When the reaction TiCpCl* → TiCl* + (Cp)* on Al-terminated γ-TiAl(110) is calculated with harmonic transition-state theory on RPBE//rev-vdW-DF2 (remark: the saddle has no imaginary mode on a rigid slab; may include the slab's own magnetism), the common logarithm of the rate constant of the back reaction in s⁻¹ per site, at 300 °C and unit coverages is 8.9.
When the dissociation of adsorbed AlHCl2 into adsorbed AlCl2 and H on the Al/Ir-terminated IrAl(110) surface is calculated with harmonic transition-state theory on optB88-vdW//rev-vdW-DF2 (remark: the same calculation in rev-vdW-DF2 missed its lab check on barriers), the common logarithm of the rate constant of the back reaction in s⁻¹ per site, at 300 °C and unit coverages is 11.3 and the base-10 logarithm of the reactive sticking coefficient at 300 °C is 0.0.